First-principles data

crystal; method; remark; ΔH_rxn at 298 K [kJ/mol]
protolytic elimination of HCl from NbCl4F + HF to form NbCl3F2 in the gas phase; r²SCAN-D4//ωB97X-D3(BJ); the same calculation in ωB97M-V missed its lab check on transition metals' reaction enthalpies; -35.9